| Compound | Case | Method | Remark | Minimum segregation energy over all sites, relative to a substitutional site in bulk RuAl (negative if bound) [eV] |
|---|---|---|---|---|
| Mo substituting for Ru at the Σ3 (112)[1-10] symmetric tilt grain boundary in CsCl-type RuAl | one solute atom per 0.87 nm² | PBEsol | not checked against measurements | -0.69 |